Relaxed structures from a DFT study of interstitial H at the Si core of the 90° Shockley partial in SiC (F-43m)

They can include metastable forms and reference structures, such as a clean host or a free molecule. Learned potentials proposed many of the starting structures, and made any amorphous part.

The defect in the dipole's cell (C288HSi288, net moment 0.9 μB), relaxed in r2SCAN:
577
Lattice="15.0888 -15.1411 0.0158 16.9147 15.1411 -0.0209 0 0 12.3218" pbc="T T T"
Si 17.45 -12.279 0.012
C 12.051 -10.414 0.01
Si 13.832 -9.775 0.009
C 8.441 -7.88 0.016
C 13.821 -7.882 0.007
Si 15.605 -7.251 0.007
C 15.643 -5.364 0.007
C 20.926 -5.383 0.007
Si 22.698 -4.786 0.023
Si 6.6 -4.697 0.009
Si 12.092 -4.716 0.004
Si 17.43 -4.731 0.004
C 22.751 -2.902 0.024
C 27.843 -2.917 0.007
C 6.525 -2.797 0.002
C 12.198 -2.824 0.004
C 17.538 -2.844 0.002
Si 2.871 -2.199 0.01
Si 14.039 -2.198 0.004
C 2.611 -0.309 0.032
C 14.302 -0.314 0.008
Si 0.801 0.324 0.002
Si 6.048 0.38 0.006
C 16.284 2.213 0
C 27.265 2.158 0.004
C 11.078 2.347 -0.003
Si 18.085 2.844 -0.004
Si 29.038 2.832 -0.007
Si 12.837 2.9 0.004
C 18.157 4.736 0.001
C 23.549 4.684 0.028
C 12.871 4.765 0.007
Si 25.349 5.333 0.004
Si 9.348 5.39 -0.008
Si 14.636 5.378 0.004
Si 19.952 5.356 0.005
C 9.34 7.241 -0.001
C 14.637 7.256 0.006
C 19.968 7.256 0.002
Si 11.105 7.852 0.021
Si 16.402 7.888 0
Si 21.756 7.888 0.006
C 11.08 9.713 0.048
C 16.363 9.776 -0.005
C 21.731 9.794 -0.005
Si 12.826 10.354 0.006
Si 18.126 10.408 -0.008
C 18.028 12.3 -0.017
Si 14.467 12.907 -0.019
Si 10.935 0.502 0.146
Si 23.541 2.757 0.065
Si 24.52 -2.324 0.171
C 25.055 -0.5 0.606
Si 8.824 0.505 1.192
C 26.588 -0.494 1.315
C 13.049 -12.934 1.545
Si 14.808 -12.292 1.549
C 14.735 -10.405 1.548
C 20.03 -10.365 1.531
Si 16.501 -9.767 1.548
C 11.128 -7.886 1.547
C 16.489 -7.884 1.546
C 21.775 -7.883 1.54
Si 12.927 -7.252 1.549
Si 18.258 -7.247 1.545
C 12.965 -5.353 1.549
C 18.29 -5.369 1.545
C 7.548 -5.295 1.546
Si 20.064 -4.752 1.547
Si 9.368 -4.667 1.512
Si 14.771 -4.728 1.547
C 20.149 -2.869 1.541
C 14.88 -2.837 1.55
C 9.41 -2.736 1.454
Si 11.343 -2.154 1.528
Si 16.698 -2.203 1.542
C 22.172 -0.381 1.49
C 16.941 -0.317 1.528
Si 18.764 0.312 1.499
Si 30.167 0.313 1.509
C 3.259 2.231 1.531
C 13.653 2.221 1.544
C 18.964 2.201 1.529
C 8.453 2.316 1.473
Si 20.796 2.806 1.534
Si 4.978 2.91 1.521
Si 10.209 2.95 1.531
Si 15.434 2.85 1.542
C 15.499 4.738 1.544
C 20.848 4.712 1.543
C 26.242 4.668 1.538
C 10.222 4.795 1.541
Si 6.696 5.405 1.513
Si 11.995 5.381 1.547
Si 17.279 5.368 1.542
C 17.292 7.261 1.541
C 22.667 7.255 1.548
Si 13.75 7.873 1.548
Si 19.072 7.891 1.54
C 13.713 9.749 1.549
C 19.041 9.79 1.535
Si 15.461 10.395 1.536
Si 20.82 10.43 1.534
C 15.368 12.281 1.522
Si 17.105 12.93 1.522
C 16.883 14.822 1.515
Si 11.128 -9.802 1.551
Si 23.546 -7.293 1.552
Si 7.543 -7.232 1.558
C 23.541 -5.446 1.56
Si 25.29 -4.838 1.626
C 3.824 -2.81 1.553
Si 21.922 -2.271 1.554
Si 26.962 -2.33 1.554
Si 5.609 -2.145 1.565
C 5.343 -0.254 1.597
C 11.763 -0.298 1.595
Si 3.477 0.347 1.56
Si 13.513 0.329 1.563
Si 26.264 2.729 1.551
Si 22.654 5.33 1.567
C 11.99 7.243 1.558
C 25.261 -2.996 1.715
C 24.383 2.109 1.656
Si 23.918 0.233 1.869
C 9.099 -0.281 2.904
Si 8.601 -2.111 3.027
C 29.273 -0.336 3.008
Si 21.34 0.27 3.019
Si 27.396 0.265 2.962
Si 7.58 2.949 3.022
C 7.581 4.801 3.046
C 15.712 -12.925 3.086
Si 17.459 -12.282 3.09
C 12.047 -10.421 3.088
C 17.393 -10.401 3.086
Si 13.83 -9.779 3.087
Si 19.146 -9.756 3.082
C 8.441 -7.882 3.096
C 13.821 -7.887 3.086
C 19.13 -7.887 3.084
Si 15.604 -7.253 3.086
Si 20.893 -7.272 3.082
Si 10.236 -7.231 3.085
C 15.644 -5.366 3.085
C 20.902 -5.417 3.087
C 10.256 -5.303 3.073
Si 22.667 -4.845 3.093
Si 12.081 -4.705 3.088
Si 17.43 -4.733 3.084
Si 6.651 -4.64 3.093
C 22.675 -3.02 3.09
C 27.845 -2.904 3.101
C 12.165 -2.806 3.098
C 17.536 -2.848 3.082
C 6.644 -2.668 3.089
Si 2.863 -2.199 3.085
Si 14.029 -2.191 3.093
Si 19.324 -2.222 3.078
C 2.621 -0.306 3.079
C 14.303 -0.31 3.114
C 19.549 -0.335 3.057
Si 0.816 0.325 3.065
Si 10.878 0.348 3.099
Si 16.111 0.323 3.087
C 11.02 2.238 3.063
C 16.29 2.212 3.079
C 21.66 2.158 3.096
C 27.24 2.164 3.064
C 5.824 2.351 3.068
Si 18.091 2.841 3.074
Si 29.027 2.821 3.059
Si 12.799 2.855 3.079
C 12.85 4.735 3.085
C 18.162 4.737 3.079
C 23.546 4.683 3.128
Si 25.35 5.329 3.086
Si 9.345 5.4 3.077
Si 14.624 5.363 3.083
Si 19.958 5.358 3.082
C 14.63 7.245 3.086
C 9.338 7.251 3.084
C 19.977 7.266 3.08
Si 11.108 7.847 3.103
Si 16.398 7.882 3.081
Si 21.771 7.904 3.084
C 11.089 9.698 3.13
C 16.359 9.771 3.076
C 21.761 9.831 3.074
Si 12.825 10.357 3.094
Si 18.122 10.406 3.073
C 18.023 12.297 3.062
Si 14.461 12.916 3.054
Si 6.017 0.501 3.209
Si 23.531 2.759 3.185
Si 24.354 -2.348 3.268
C 23.845 -0.515 3.731
Si 8.109 0.509 4.259
C 22.305 -0.502 4.405
C 26.731 -0.381 4.547
C 13.033 -12.938 4.62
Si 14.801 -12.298 4.624
C 14.731 -10.409 4.627
C 20.028 -10.364 4.631
Si 11.146 -9.779 4.629
Si 16.498 -9.77 4.626
C 11.138 -7.872 4.624
C 16.486 -7.886 4.626
C 21.777 -7.882 4.624
Si 18.255 -7.252 4.624
Si 23.546 -7.283 4.639
Si 7.543 -7.232 4.637
Si 12.933 -7.247 4.625
C 12.97 -5.352 4.623
C 18.285 -5.376 4.626
C 23.543 -5.43 4.646
C 7.548 -5.299 4.632
Si 20.058 -4.765 4.625
Si 9.364 -4.665 4.624
Si 14.775 -4.729 4.626
C 20.135 -2.893 4.622
C 3.804 -2.831 4.62
C 14.887 -2.842 4.625
C 9.401 -2.734 4.624
Si 21.904 -2.328 4.612
Si 26.956 -2.273 4.631
Si 16.7 -2.203 4.622
Si 5.571 -2.148 4.622
C 16.945 -0.318 4.622
Si 3.411 0.337 4.635
Si 13.449 0.34 4.648
Si 18.745 0.316 4.604
Si 30.144 0.31 4.566
C 3.251 2.23 4.619
C 13.642 2.222 4.623
C 18.953 2.206 4.618
C 8.441 2.318 4.554
Si 15.431 2.847 4.619
Si 20.776 2.82 4.621
Si 26.335 2.808 4.636
Si 4.975 2.912 4.617
Si 10.2 2.901 4.601
C 15.496 4.735 4.622
C 20.841 4.722 4.627
C 26.277 4.713 4.621
C 10.217 4.765 4.612
Si 22.647 5.341 4.648
Si 6.698 5.401 4.597
Si 11.988 5.37 4.628
Si 17.278 5.365 4.62
C 11.987 7.234 4.639
C 17.29 7.257 4.62
C 22.664 7.261 4.63
Si 13.748 7.866 4.627
Si 19.07 7.885 4.619
C 13.714 9.741 4.627
C 19.035 9.781 4.612
Si 15.46 10.395 4.615
Si 20.813 10.419 4.612
C 15.365 12.285 4.6
Si 17.104 12.931 4.598
C 16.879 14.824 4.575
Si 25.299 -4.827 4.684
C 25.276 -2.976 4.74
Si 11.3 -2.156 4.654
C 5.157 -0.282 4.669
C 11.581 -0.271 4.698
C 24.555 2.142 4.741
Si 24.985 0.26 4.954
C 7.819 -0.282 5.98
Si 21.513 0.26 6.049
Si 8.32 -2.139 6.098
C 19.637 -0.338 6.103
C 29.357 -0.339 6.123
Si 27.562 0.264 6.08
C 21.691 2.159 6.138
C 5.873 2.257 6.144
Si 7.591 2.932 6.104
C 7.58 4.785 6.132
Si 9.347 5.386 6.149
C 18.024 12.297 6.143
Si 14.466 12.907 6.142
C 15.702 -12.926 6.167
Si 17.448 -12.279 6.165
C 12.051 -10.414 6.17
C 17.391 -10.396 6.167
Si 13.832 -9.776 6.169
Si 19.143 -9.74 6.162
C 8.441 -7.879 6.177
C 13.821 -7.882 6.168
C 19.135 -7.871 6.165
Si 15.605 -7.251 6.167
Si 20.905 -7.255 6.164
Si 10.239 -7.24 6.165
C 15.643 -5.364 6.167
C 20.926 -5.384 6.169
C 10.27 -5.326 6.153
Si 22.698 -4.786 6.184
Si 6.599 -4.697 6.17
Si 12.092 -4.715 6.163
Si 17.43 -4.731 6.165
C 22.751 -2.902 6.186
C 27.843 -2.918 6.168
C 6.52 -2.801 6.164
C 12.198 -2.825 6.162
C 17.538 -2.845 6.163
Si 2.865 -2.201 6.165
Si 14.039 -2.198 6.164
Si 19.335 -2.219 6.154
C 2.591 -0.312 6.171
C 14.304 -0.314 6.163
Si 0.791 0.323 6.154
Si 16.103 0.324 6.152
Si 6.04 0.365 6.16
C 16.284 2.213 6.16
C 27.264 2.158 6.165
C 11.076 2.341 6.156
Si 18.085 2.843 6.156
Si 23.541 2.757 6.226
Si 29.038 2.831 6.153
Si 12.833 2.897 6.162
C 18.157 4.736 6.162
C 23.549 4.684 6.189
C 12.869 4.763 6.168
Si 25.349 5.333 6.165
Si 14.634 5.376 6.164
Si 19.952 5.355 6.165
C 9.34 7.239 6.16
C 14.636 7.254 6.167
C 19.967 7.255 6.163
Si 11.105 7.851 6.181
Si 16.401 7.886 6.161
Si 21.756 7.887 6.167
C 11.08 9.713 6.209
C 16.361 9.774 6.156
C 21.729 9.791 6.156
Si 12.825 10.354 6.166
Si 18.124 10.406 6.152
Si 24.52 -2.324 6.332
Si 10.927 0.495 6.3
C 25.055 -0.5 6.767
Si 8.832 0.502 7.334
C 26.588 -0.494 7.476
C 9.411 -2.727 7.613
C 8.455 2.31 7.631
C 13.048 -12.935 7.706
Si 14.806 -12.292 7.708
C 14.735 -10.405 7.708
C 20.028 -10.369 7.694
Si 11.128 -9.802 7.712
Si 16.5 -9.767 7.707
C 11.128 -7.885 7.708
C 16.489 -7.884 7.707
C 21.776 -7.889 7.703
Si 12.927 -7.252 7.709
Si 23.545 -7.295 7.712
Si 7.544 -7.231 7.719
Si 18.258 -7.247 7.705
C 12.965 -5.352 7.709
C 18.29 -5.369 7.706
C 23.54 -5.449 7.721
C 7.549 -5.293 7.707
Si 20.064 -4.752 7.708
Si 9.368 -4.661 7.671
Si 14.771 -4.728 7.708
C 20.149 -2.87 7.702
C 3.815 -2.817 7.713
C 14.88 -2.837 7.71
Si 21.922 -2.271 7.715
Si 26.962 -2.33 7.715
Si 5.596 -2.158 7.718
Si 11.348 -2.154 7.686
Si 16.697 -2.202 7.702
C 22.172 -0.381 7.651
C 5.271 -0.269 7.726
C 11.779 -0.301 7.743
C 16.941 -0.317 7.688
Si 3.423 0.344 7.693
Si 13.523 0.33 7.719
Si 18.764 0.312 7.66
Si 30.165 0.313 7.67
C 3.252 2.231 7.689
C 13.656 2.221 7.703
C 18.965 2.202 7.69
Si 26.264 2.729 7.712
Si 20.796 2.806 7.694
Si 4.974 2.91 7.664
Si 10.211 2.946 7.686
Si 15.435 2.851 7.702
C 15.499 4.738 7.704
C 20.848 4.712 7.704
C 26.242 4.668 7.699
C 10.222 4.792 7.702
Si 22.654 5.33 7.728
Si 6.697 5.397 7.671
Si 11.994 5.38 7.707
Si 17.279 5.368 7.702
C 11.989 7.242 7.718
C 17.291 7.26 7.702
C 22.667 7.255 7.709
Si 13.749 7.872 7.708
Si 19.071 7.889 7.701
C 13.712 9.749 7.71
C 19.038 9.787 7.696
Si 15.46 10.394 7.697
Si 20.816 10.425 7.694
C 15.367 12.28 7.683
Si 17.103 12.929 7.681
C 16.881 14.822 7.675
Si 25.289 -4.839 7.786
C 24.383 2.109 7.817
C 25.261 -2.996 7.876
Si 23.918 0.233 8.03
C 9.146 -0.277 9.083
Si 27.396 0.265 9.123
C 15.709 -12.925 9.248
C 12.047 -10.421 9.249
C 17.391 -10.401 9.247
Si 13.83 -9.78 9.248
Si 19.143 -9.756 9.242
C 13.821 -7.887 9.247
C 19.129 -7.888 9.245
Si 15.604 -7.253 9.247
Si 20.893 -7.273 9.243
Si 10.236 -7.23 9.245
C 15.644 -5.366 9.246
C 20.902 -5.418 9.247
C 10.257 -5.302 9.233
Si 12.082 -4.705 9.249
Si 17.429 -4.732 9.245
C 17.535 -2.847 9.243
C 6.644 -2.655 9.247
Si 2.86 -2.201 9.246
Si 19.324 -2.222 9.239
Si 8.614 -2.114 9.189
C 2.614 -0.304 9.244
C 19.548 -0.334 9.218
C 29.274 -0.336 9.17
Si 0.807 0.325 9.229
Si 10.923 0.35 9.244
Si 16.114 0.324 9.248
Si 21.34 0.27 9.18
C 11.027 2.24 9.223
C 16.292 2.213 9.24
C 27.24 2.164 9.225
C 5.821 2.337 9.229
Si 18.092 2.842 9.235
Si 29.027 2.821 9.22
Si 7.586 2.928 9.167
Si 12.807 2.858 9.238
C 12.852 4.737 9.246
C 18.163 4.737 9.24
C 7.578 4.78 9.211
Si 25.35 5.329 9.247
Si 9.344 5.395 9.235
Si 14.626 5.364 9.244
Si 19.959 5.359 9.243
C 9.336 7.246 9.245
C 14.63 7.246 9.246
C 19.978 7.267 9.24
Si 16.398 7.882 9.242
Si 21.771 7.904 9.245
C 16.359 9.771 9.237
C 21.762 9.833 9.235
Si 18.122 10.405 9.233
C 18.021 12.297 9.223
Si 14.461 12.916 9.216
Si 17.454 -12.28 9.251
C 8.441 -7.882 9.256
Si 22.667 -4.846 9.254
Si 6.653 -4.639 9.252
C 22.674 -3.02 9.251
C 27.845 -2.905 9.263
C 12.167 -2.805 9.259
Si 14.031 -2.19 9.254
C 14.306 -0.308 9.275
Si 5.777 0.514 9.299
C 21.66 2.158 9.257
Si 23.531 2.759 9.346
C 23.546 4.684 9.289
Si 11.107 7.845 9.264
C 11.088 9.697 9.291
Si 12.824 10.357 9.255
Si 24.354 -2.348 9.429
H 7.203 0.18 9.546
C 23.845 -0.515 9.892
C 22.305 -0.502 10.566
Si 8.375 0.51 10.567
C 26.731 -0.381 10.708
Si 30.145 0.31 10.73
C 8.443 2.313 10.723
C 16.883 14.825 10.743
C 13.034 -12.938 10.782
Si 14.801 -12.297 10.788
C 14.731 -10.409 10.789
C 20.028 -10.363 10.791
Si 11.146 -9.779 10.79
Si 16.498 -9.77 10.788
C 11.138 -7.873 10.784
C 16.486 -7.887 10.787
C 21.777 -7.885 10.783
Si 18.255 -7.251 10.785
Si 23.546 -7.284 10.8
Si 7.543 -7.232 10.797
Si 12.933 -7.247 10.786
C 12.97 -5.352 10.784
C 18.285 -5.376 10.786
C 23.542 -5.431 10.807
C 7.549 -5.297 10.792
Si 20.058 -4.765 10.785
Si 25.299 -4.827 10.845
Si 9.367 -4.671 10.785
Si 14.775 -4.728 10.787
C 20.134 -2.893 10.783
C 3.807 -2.826 10.782
C 14.887 -2.841 10.787
C 9.406 -2.738 10.787
Si 21.904 -2.328 10.773
Si 26.956 -2.273 10.793
Si 5.575 -2.152 10.782
Si 11.307 -2.157 10.817
Si 16.7 -2.203 10.783
C 5.164 -0.271 10.83
C 16.944 -0.318 10.784
Si 3.392 0.34 10.813
Si 13.458 0.343 10.812
Si 18.745 0.316 10.766
C 3.25 2.232 10.781
C 13.645 2.224 10.785
C 18.953 2.207 10.779
Si 15.434 2.849 10.78
Si 20.777 2.821 10.782
Si 26.335 2.808 10.797
Si 4.971 2.92 10.79
Si 10.222 2.913 10.761
C 15.498 4.737 10.783
C 20.842 4.723 10.788
C 26.277 4.712 10.782
C 10.217 4.768 10.772
Si 22.647 5.341 10.809
Si 6.698 5.399 10.758
Si 11.992 5.372 10.789
Si 17.28 5.366 10.781
C 11.987 7.235 10.8
C 17.291 7.258 10.781
C 22.664 7.262 10.79
Si 13.749 7.867 10.788
Si 19.071 7.886 10.78
C 13.715 9.741 10.789
C 19.037 9.783 10.773
Si 15.46 10.396 10.776
Si 20.814 10.421 10.773
C 15.366 12.286 10.762
Si 17.105 12.931 10.761
C 25.276 -2.976 10.901
C 11.591 -0.268 10.86
C 24.555 2.142 10.902
Si 24.985 0.259 11.114
C 7.831 -0.29 12.136
Si 21.513 0.26 12.21
Si 27.562 0.264 12.241
C 15.705 -12.926 12.33
C 17.392 -10.396 12.329
Si 19.143 -9.739 12.326
C 19.135 -7.869 12.325
Si 20.904 -7.253 12.325
Si 10.24 -7.242 12.326
C 10.271 -5.329 12.314
Si 8.33 -2.161 12.264
Si 19.335 -2.219 12.315
C 19.637 -0.338 12.265
C 29.357 -0.339 12.285
Si 16.102 0.325 12.316
C 21.691 2.159 12.299
C 5.875 2.265 12.305
Si 7.588 2.942 12.283
C 7.581 4.789 12.292
